gaseous BMe3(NH3) (name: amminetrimethylboron) was studied in ωB97X-D3(BJ), where its B–C distance (center to ligand) equals 1.622 angstrom, its B–N interatomic distance equals 1.695 angstrom, its carbon–boron–carbon angle equals 114 deg and its angle subtended at B by C and N equals 104 deg.

the gas-phase reaction AsMe2(NEtMe) → AsMe2 + NEtMe was studied in CCSD(T)//PBE0-D3(BJ) (remark: not checked against measurements), where its bond dissociation energy at 298 K (as an enthalpy) equals 241.4 kJ/mol.

Within harmonic transition-state theory on optB88-vdW//rev-vdW-DF2, the reaction SiH2F* → SiH2* + F* on Si-terminated C54-TiSi2(111) (remark: the same calculation in rev-vdW-DF2 missed its lab check on barriers) is found to have a log10 of the rate constant of the forward reaction in s⁻¹ at 200 °C of 9.7, a log10 of the rate constant of the forward reaction in s⁻¹ at 300 °C of 10.3, a log10 of the rate constant of the forward reaction in s⁻¹ at 400 °C of 10.7 and a log₁₀(k_−1/s⁻¹), reverse step, per site with θ = 1 for each reacting adsorbate, T = 300 °C of 10.3.

Interstitial P in zincblende gallium arsenide (space group F4̄3m) (in the lowest-energy configuration along its migration path) was studied in PBEsol (remark: a rival form or path lies close; the same calculation in r2SCAN missed its lab check), where its min eig(P_ij), elastic dipole tensor, q = +1, E_F − E_VBM = 0 (positive for expansion) equals 6.2 eV, its intermediate principal value of the force dipole tensor (elastic dipole, positive for dilation of the crystal) in the +1 charge state, E_F at the valence band top equals 8.6 eV and its most positive principal value of the elastic dipole tensor for charge state +1, Fermi level pinned at the VBM (positive for an expansive defect) equals 17.6 eV.

the reaction AlH(CH3)2* → AlH(CH3)* + CH3* on Al/Sc-terminated Al3Sc(111) was studied in optB88-vdW//rev-vdW-DF2 (remark: this method puts whole depositions too far uphill), where its ΔE_r (each adsorbed species calculated separately) equals -0.20 eV.

Within DD-PBE0 on r2SCAN geometries, an extra Cu atom in organosilicate glass (SiCOH) whose bridges are one-quarter CH₂ (q = +1, mean over supercells) (remark: not checked against measurements; the glass is a bond-switching model) is found to have a diffusion barrier for 10 Å of travel starting at the global-minimum site of 0.76 eV.

the gas-phase reaction Ti(iPr)Cl3 → TiHCl3 + propene was studied in PBE0-D3(BJ), where its imaginary frequency of the transition state (absolute value) equals 216 cm-1, its C-H distance of the breaking bond at the TS equals 1.804 angstrom, its Ti-C distance of the breaking bond at the TS equals 2.528 angstrom and its transition-state Ti-H bond length (bond being formed) equals 1.668 angstrom.

Within r²SCAN, a Zn atom (bonded to 4 O; 3.15 Å from the defect) at an O vacancy holding one H (charge +1; as H on metal; the missing O was bonded to 1 In and 3 Zn; nearest metals Zn at 1.9 Å, In at 1.9 Å, Zn at 2.0 Å, Zn at 3.1 Å and Zn at 3.2 Å) in low-density a-InGaZnO₄ (ρ = 4.75 g/cm³) (remark: such values missed their lab check; a learned potential made the glass) is found to have a ⁶⁷Zn quadrupolar coupling constant C_Q of -8.2 MHz and a quadrupolar asymmetry parameter η_Q of 0.65.

Within HSE06 on r2SCAN geometries, an O atom (bonded to 1 In and 2 Ga at 1.83 to 2.14 Å) in amorphous phase of In-Ga-Zn-O with 3:1:1 cation stoichiometry (quenched structure 2, no defects) (remark: such values missed their lab check; a learned potential made the glass) is found to have an oxygen-17 quadrupolar coupling C_Q of 4.93 MHz.

C on Si's site next to interstitial H in diamond cubic Si (space group Fd-3m) (in its lowest form at each charge) was studied in DD-r2SCAN, where its V_rel (q = 0) equals -10.3 Å^3, its rate of change of formation energy with (001) in-plane biaxial tensile strain at charge 0 equals 80 meV/%, its lowest slope of formation energy vs. tensile strain among defect orientations, uniaxial stress along [110], charge 0 equals -19 meV/% and its highest slope of formation energy vs. tensile strain among defect orientations, uniaxial stress along [110], charge 0 equals 94 meV/%.

Within r2SCAN (VASP), Te_Ru at the (111) intrinsic stacking fault in ruthenium (space group Fm3̄m) is found to have a Bader charge of Te at the site nearest the fault plane of 0.2 e, a d_min(Te–Ru) at the site closest to the fault plane of 2.729 angstrom, an off-site shift Δr(Te) at the site closest to the fault of 0.06 angstrom, a Bader charge of Te far from the fault of 0.1 e, a d_min(Te–Ru) far from the fault of 2.764 angstrom and an off-site shift Δr(Te) at a site remote from the fault of 0.00 angstrom.

Within ωB97X-D3(BJ), gaseous La(NH2)⁻ (doublet, anion of: amidolanthanum) is found to have a La–N interatomic distance of 2.307 angstrom.